Compound & Case & Functional & Effective CN of Si & Mean interatomic distance from Si to its bonded neighbors [Å] & Effective CN of Hf & Mean interatomic distance from Hf to its bonded neighbors [Å] & Effective CN of Zr & Mean interatomic distance from Zr to its bonded neighbors [Å] \\
\hline
m-phase Hf0.75Zr0.25O2 (P21/c) with a silicon content of 6.25% of all cations & fully relaxed Hf23Zr7Si2O64 supercell, one special quasi-random structure & r²SCAN+rVV10 & 4.4 & 1.722 & 6.5 & 2.114 & 6.6 & 2.133 \\